Calculated properties

LaRuO4F (space group C2/m) was studied in r2SCAN, where its E_above_hull equals 94 meV atom⁻¹, its cohesive energy (E_coh) equals 5.45 eV/atom and its mass density equals 4.23 g/cc.
Pb2Cu(AsO4)2 (space group C2/m) was studied in r2SCAN, where its shortest As–O bond length equals 1.68 Å, its shortest Cu–O bond length equals 1.92 Å and its shortest Pb–O bond length equals 2.40 Å.
MgPd3Sn2 (space group C2/m) was studied in r2SCAN, where its density of states at the Fermi level with spin-orbit coupling equals 0.28 per eV per atom.
Rb2TlCrBr6 (space group P21/c) was studied in HSE06, where its calculated smallest direct band-gap energy E_g,dir equals 2.59 eV and its calculated band gap including spin-orbit coupling equals 2.49 eV.